Computed values

Within HSEsol, orthorhombic O6 Pb2 Sn1 Ti1 (space group Pmm2) is found to have a calculated smallest direct gap of 3.020 eV. tetragonal Cs2 I3 Rb1 (space group I4/mmm) (+3% strain along [001], no Poisson relaxation) was studied in HSE06@PBE, where its calculated smallest direct gap equals 4.787 eV. Within PBE0@PBE, trigonal B1 Ga1 In2 N4 (space group P3m1) is found to have a calculated smallest direct gap of 2.142 eV. tetragonal Hf1 O4 Ti1 (space group P-4m2) was studied in DFT-HSE06, where its calculated smallest direct gap equals 3.915 eV. monoclinic Cd3 Hg1 Se6 Zn2 (space group Cm) (at the lattice parameters of Cd3HgZn2S6) was studied in HSE06@PBE, where its calculated smallest direct gap equals 1.461 eV. Within HSE06@PBE, nitratine (NaNO3) (space group R-3c) (at 2 GPa) is found to have a calculated smallest direct gap of 5.522 eV. Within PW91, monoclinic Al1 B1 N2 (space group Cm) (biaxially strained by -1% in the (001) plane) is found to have a calculated smallest direct gap of 2.782 eV. In experiments on unstrained AlN (P63mc), the band gap is 5.9 eV. Within GW (G0W0@PBE), wurtzite AlN (space group P63mc) (+0.8% uniaxial strain along [0001]) is found to have a calculated smallest direct gap of 5.535 eV. tetragonal K1 La1 O6 Sn2 (space group P4/mmm) was studied in revPBE, where its calculated smallest direct gap equals 2.162 eV. trigonal Hf1 S1 Se1 (space group P3m1) was studied in GW (G0W0@PBE), where its calculated smallest direct gap equals 2.405 eV. Within DFT-PBE, tetragonal Ge1 Si6 Sn1 (space group P-42m) (external pressure of 0.5 GPa) (remark: doubtful: the gap is so narrow that the bands may be crossed or inverted) is found to have a calculated smallest direct gap of 0.130 eV. Experiment gives PtSb2 (Pa-3) a smallest direct gap of 0.4 eV. pyrite-type PtSb2 (space group Pa-3) was studied in LAK (remark: doubtful: the gap is so narrow that the bands may be crossed or inverted), where its calculated smallest direct gap equals 0.304 eV.